Computed values

bare TiN(100), ordered monolayer of the carboxylic acid C13H10O2 (R-COOH → RCOO* + ½ H2, R = biphenyl-4-yl), 4.48 molecules per nm², 2 per cell
functional: rev-vdW-DF2
remark: not checked against measurements
reaction energy per molecule (from the uncoated surface and the gas, negative if favourable): -2.95 eV
reaction energy per area (from the uncoated surface and the gas, negative if favourable): -13.2 eV/nm²
work function of the uncoated surface: 3.19 eV

clean tungsten (110) surface, ordered monolayer of the alkyne C14H26 (R-C≡CH → RCC* + ½ H2, R = dodecyl), 3.54 × 10¹⁴ molecules/cm², 1 per cell
functional: r2SCAN+rVV10 on rev-vdW-DF2 geometries
remark: not checked against measurements
reaction energy per molecule (from the uncoated surface and the gas, negative if favourable): -5.17 eV
work function of the uncoated surface: 5.02 eV